First-principles data

r2SCAN ΔSCF predicts that a substitutional ruthenium impurity at the hafnium site in monoclinic HfO2 [P2_1/c, monoclinic] (charge -2, atom: Hf with 7 O at 1.97 to 2.28 Å, 3.9 Å from the defect) (remark: such values missed their lab check, which had only other elements; the frozen core may make Hf's shifts 10 to 20% too large) has a Hf 4f XPS chemical shift relative to the defect-free host of -0.81 eV, an initial-state Hf 4f binding-energy shift with respect to the pristine crystal of -0.59 eV and a final-state contribution to the Hf 4f core-level shift relative to the perfect crystal of -0.22 eV.